LiH3NI (P21)
functional: LDA
electron band mass: 0.37 m_e

K2ZrTiO6 (Cm)
functional: PBEsol
electron band mass: 1.40 m_e

H5NCl2 (Imm2)
functional: rev-vdW-DF2
electron band mass: 0.46 m_e

BaAg2GeSSe3 (P1)
functional: HSE06
electron band mass: 0.22 m_e